r2SCAN+rVV10 gives a free-standing (10-10) film of 13 cation layers cut from α (corundum, R-3c) Ga2O3 (indexed on a 5.0 × 5.0 × 13.4 Å cell, bare) (remark: this method missed its lab check) a bulk-referenced out-of-plane strain between cation planes 1 and 2 (labeled from the surface, two-face average) of -28.2 %, a bulk-referenced out-of-plane strain between cation planes 2 and 3 (labeled from the surface, two-face average) of 15.6 %, a bulk-referenced out-of-plane strain between cation planes 3 and 4 (labeled from the surface, two-face average) of -6.0 %, a bulk-referenced out-of-plane strain between cation planes 4 and 5 (labeled from the surface, two-face average) of 2.6 %, a bulk-referenced out-of-plane strain between cation planes 5 and 6 (labeled from the surface, two-face average) of -1.6 % and a bulk-referenced out-of-plane strain between cation planes 6 and 7 (labeled from the surface, two-face average) of 0.4 %. r2SCAN-D4//ωB97X-D3(BJ) gives the gas-phase dissociative ionization e⁻ + AlMe2(hmds) → AlMe(hmds) + CH3⁺ + 2 e⁻ (hmds: bis(trimethylsilyl)amido) (remark: not checked against measurements) a thermochemical onset at 0 K of 13.46 eV. r²SCAN gives Ni substituting for Al at the metastable form of the coincidence interface of RuAl(110) with O-terminated α-quartz SiO2(0001) (substituting on the most open Al site, one solute atom per 1.26 nm², matched at 10:6 surface cells, rotated by 0°, SiO2 strained by 1.1% and -1%) (remark: not checked against measurements; an idealized interface, with no sites tried inside the SiO2; the partner has distorted; the clean interface may be only metastable; the host has moments that may be an artifact; the interface was relaxed in a higher electronic state) a solute binding energy relative to a substitutional site in bulk RuAl, negative if bound of 0.31 eV. rev-vdW-DF2 predicts that the reaction SiH3CH3* → CH3* + SiH3* on Si-terminated CoSi2(111) precovered with 2.7 Me-amd per nm² (1.49 nm² cell, Me-amd: N,N'-dimethylacetamidinate) (remark: the layer has a lower arrangement that the search missed; counts from the reactant's rearranged layer; the top may be too high, as its layer is in a higher form than the reactant's; the barrier may be too low, as DFT didn't follow the whole path) has a C-Si separation at the saddle point for the dissociating bond of 2.57 angstrom, a magnitude of the imaginary vibrational wavenumber at the saddle point, slab kept rigid of 476 cm^-1, a total net Bader charge of the adsorbed species in the TS geometry of -0.40 e and a zero-point vibrational energy correction to the forward reaction barrier of -0.11 eV.